Computed values

## melt-quenched amorphous InGaZnO₄ (quench rate 3 K/ps), O atom (neighbours Ga at 1.89 Å (which has 5 O), Ga at 2.04 Å (5 O), Zn at 2.10 Å (4 O), In at 2.23 Å (6 O)), defect-free, quenched sample 3, 1 eV broadening, energy scale calibrated to ZnO's measured peak
r²SCAN with half a core hole results
remark: such values missed their lab check; a learned potential made the glass
O K-edge absorption threshold (taken at a cross-section of 0.25 Mb): 532.31 eV
center of gravity of the O K-edge absorption from 528 to 548 eV: 538.92 eV
O K-edge NEXAFS peak position (1st of 3): 534.6 eV
E_peak (O K-edge XAS, 2nd of 3 peaks): 537.5 eV
O K-edge absorption peak energy (3rd of 3 peaks): 540.2 eV